DFT results

compound & symmetry & system & method & enthalpy of mixing [meV/atom] & regular solution parameter Ω [eV per shared site] & volumetric mass density [g/cm³] & relative excess volume V^E/V$_{Vegard}$ [%] \\
\hline
Cu$_{0.254}$Ag$_{0.746}$ & Fm-3m & substitutionally disordered alloy & r2SCAN & 82.4 & 0.435 & 10.1 & 1.5 \\
Cu$_{3}$AsS$_{1.5}$Se$_{2.5}$ & I-42m & substitutionally disordered alloy & r2SCAN & 6.1 & 0.052 & 5.27 & 0.0 \\